First-principles data

Compound, Symmetry, Case, Theory, Remark, Surface formation energy [J/m2]
Ti3SiN2, P63/mmc, (10-11) surface, DFT-r2SCAN, -, 1.91
orthorhombic SrOsAl4(0 0 1), "Pmma, no. 51", -, DFT-r2SCAN, -, 0.85
monoclinic Zr5TaN6(1 3 1), "C2/m, no. 12", -, DFT-r2SCAN, -, 1.50
orthorhombic CaTaO3(0 1 2), "Pnma, no. 62", -, DFT-r2SCAN, -, 1.26
cubic Zr6In2C(1 1 2), "Fm-3m, no. 225", -, DFT-r2SCAN, -, 1.77
chair graphane (CH), -, (0001) facet, r²SCAN+D4, -, 0.10
MgZnAlO2(BO3), Pbam, (001) surface, DFT-r2SCAN, -, 1.17
half-Heusler TiNiSb(1 1 0), -, -, DFT-r2SCAN, -, 1.13
K2CuBi, Cmcm, (310) surface, DFT-r2SCAN, -, 0.25
monoclinic Sr23SiO24(0 0 1), "Cm, no. 8", -, DFT-r2SCAN, -, 0.48
kesterite-type copper cadmium tin sulfide(1 0 1), -, -, r²SCAN+rVV10, -, 0.62
Ba2HgSe2, P4/nmm, (001) surface, r²SCAN+rVV10, may be polar, 0.27